First-principles data

DFT (PBEsol) gives Li3BiS3 [R3c] (at 5 GPa) a lattice constant a of 10.36 Å, a lattice constant c of 7.534 Å, a density of 4.638 g/cm³, a mean distance to the nearest neighbour of 2.424 Å, a shortest distance from S to its first shell of neighbours of 2.396 Å and a longest distance from S to its first shell of neighbours of 2.591 Å. DFT (PBE) gives ScGaO3 [R3c] (at 10 GPa) a lattice constant a of 5.147 Å, a lattice constant c of 13.57 Å, a density of 5.206 g/cm³, a mean distance to the nearest neighbour of 1.948 Å, a shortest distance from Sc to its first shell of neighbours of 2.039 Å and a longest distance from Sc to its first shell of neighbours of 2.165 Å.